First-principles data

EAM (force field) run on Pt10NiPd (P2/m) finished: cell volume per atom = 15 Å3/atom
HSE run on Y2CoWO6 (R-3), no spin finished: calculated bandgap energy = 0.0 eV
r²SCAN run on CsFeO6I (P312), at 5 GPa (remark: doubtful: two programs disagree under PBEsol) finished: reflectance at 589 nm = 15.99 %, 193 nm extinction coefficient = 0.729
HSE06+D3 run on C10H15N3O8 (P1) finished: calculated minimum direct band gap = 5.935 eV
r²SCAN run on HfTaMn2 (I41/amd) finished: electronic DOS in a window of about ±0.4 eV centered on the Fermi energy = 0.725 states/eV per atom, spin polarization near the Fermi level = -44.61 %, highest spin moment of any atom = 0.470 Bohr magnetons
r2SCAN+D3(BJ) run on C2H6Cl5SeTa (Cmc21) (remark: doubtful) finished: conduction-band effective mass = 4.93 mₑ
HSEsol run on BiAgSe2 (P-421m) finished: calculated minimum direct band gap = 0.968 eV
GGA-PBEsol run on Bi2InGaC2O2 (P3m1) finished: formation energy = 0.0 eV/atom
GGA-PBEsol run on TaRu4Al3 (P4/mmm) finished: cell volume per atom = 14 Å3/atom
HSE run on YIr2In (P63/mmc) (remark: doubtful: it includes the strain energy of another functional's geometry) finished: formation energy = -0.5 eV/atom
MGGAC run on WRhCoCu (F-43m) finished: electronic DOS in a window of about ±0.2 eV centered on the Fermi energy = 0.598 states/eV per atom, mean Fermi velocity ⟨v_F⟩ = 2.576 10⁵ m/s, spin polarization near the Fermi level = 71.69 %
GFN1-xTB (tight binding) run on Sn2GeSi5 (Cmm2) finished: cell volume per atom = 24 Å3/atom